Calculated properties

[GGA-PBEsol] YV6S8 [#148]: V/N = 15.9 Å3/atom
[r2SCAN meta-GGA] In4C [#139]: magnetic moment per atom = 0.00 μB/atom
[r²SCAN+U] Cu2NiO3 [P-1]: site magnetic moment (max.) = 1.66 μ_B, μ_0M_s = 0.00 T, min(E_non-FM) − EFM = -44 meV per magnetic atom
[r2SCAN meta-GGA] Ni2Cu3 [#166]: V/N = 11.0 Å3/atom
[r2SCAN meta-GGA] NaFeAlH6 [#149]: mass density = 2.32 g/cc, energy relative to competing phases = -48 meV/atom, cohesive energy of the solid = 2.80 eV atom⁻¹
[r2SCAN meta-GGA] MnZr2Se4 [#12]: shear modulus = 38 GPa, E = 95 GPa
[r2SCAN meta-GGA] W4MnB4 [#71]: incompressibility = 294 GPa
[HSE06 hybrid DFT] (H3O)2KV3(HF)6F18 [R-3]: enthalpy of formation = -2.16 eV atom⁻¹
[r²SCAN+U] Mn2TiO6 [#30]: calculated energy band gap = 1.55 eV
[r²SCAN+rVV10] BiNbO3(O2) [#11]: enthalpy of formation = -1.98 eV atom⁻¹
[r²SCAN+U] CuMnSbO4F2 [Pna21]: maximum altermagnetic spin splitting = 0.12 eV, mean altermagnetic band splitting = 0.018 eV, energy of the lowest non-altermagnetic order relative to the lowest altermagnetic order = 0.5 meV per magnetic atom
[r²SCAN+U] Cu3GeSi2O9 [#2]: mass density = 3.19 g/cc, energy relative to competing phases = 40 meV/atom
[PBEsol+DMFT at 600 K with a fixed double counting, paramagnetic] ZrVFe4 [#216], double counting: fixed, bands: pbesol, kelvin: 600: Eg (DMFT, paramagnetic) = 0.0 eV, ratio of the DMFT effective mass to the band mass = 2.23, coefficient of the T-linear electronic heat capacity per formula unit in DMFT = 64.7 mJ/(mol K²), largest persistent on-site moment along one axis in the paramagnetic DMFT solution = 0.98 μ_B, highest DMFT-calculated instantaneous local moment along the quantization axis = 2.19 μ_B
[r2SCAN meta-GGA] Sc4AlN5 [Pmn21]: mass density = 4.09 g/cc, energy relative to competing phases = 39 meV/atom, cohesive energy of the solid = 6.40 eV atom⁻¹
[r²SCAN+rVV10] Cs2ErInBr6 [#225]: enthalpy of formation = -1.84 eV atom⁻¹
[r2SCAN meta-GGA] Ga2ZrO3 [#147]: V/N = 16.7 Å3/atom